First-principles data

At the r2SCAN meta-GGA level, interstitial Mn in TiB2 (P6/mmm) shows a Bader charge of Mn of -0.01 e, a magnetic moment of Mn of 0.71 μB, a relaxation volume of 16.4 Å³, a shortest Mn-Ti distance of 1.79 Å and a shortest Mn-B distance of 1.94 Å.
According to r2SCAN meta-GGA, manganese diffusing by the vacancy mechanism in cubic CHf (Fm-3m, No. 225) (occupying the Hf lattice site, associated with a missing Hf atom) has a Bader charge of Mn (in the lowest state) of 1.23 e, a magnetic moment of Mn (in the lowest state) of 2.70 μB, a relaxation volume (in the lowest state) of -4.0 Å³ and a shortest Mn-C distance (in the lowest state) of 2.06 Å.